Compound  Space group  System  Functional  Sphere-integrated magnetisation of the outermost cobalt atoms [μB]
(1 0 0)-oriented La2Co2Ga2C surface  C2/m, no. 12  terminated by half a plane of C, with La beneath  DFT-r2SCAN  1.39